DFT results

| Compound | System | Theory | Remark | Fermi level, counted upwards from the conduction band minimum, at which the ion takes two electrons and parts into a neutral O vacancy and a distant ion (charge +1) [eV] |
|---|---|---|---|---|
| one F atom replacing one O atom in amorphous Ga-Zn oxide (Ga:Zn atomic ratio 5:1) | O site, first coordination shell in the undefected structure: 3 Ga at 1.85, 1.85, 1.89 Å | HSE06 (relaxed in HSE06) | a learned potential made the glass; not checked against measurements; one site in one model; it settled at another place or with other bonds | -0.22 |
| one F atom replacing one O atom in amorphous In-Zn oxide (In:Zn atomic ratio 1:5) | 4-fold O site, pre-defect Zn–O distances 1.93/1.99/2.04/2.07 Å | hybrid DFT (HSE06) | a learned potential made the glass; not checked against measurements; one site in one model | 1.44 |
| Cl on O's site in amorphous In-Zn oxide (In:Zn = 1:3) | at an O site originally bonded to Zn at 1.95 Å, Zn at 1.98 Å, Zn at 2.01 Å, In at 2.22 Å | hybrid DFT (HSE06) | a learned potential made the glass; not checked against measurements; one site in one model | 0.99 |
| one F atom replacing one O atom in amorphous In-Ga oxide (In:Ga atomic ratio 1:1) | O site, first coordination shell in the undefected structure: 3 In at 2.05, 2.06, 2.09 Å | HSE06 (relaxed in HSE06) | a learned potential made the glass; not checked against measurements; one site in one model | 0.34 |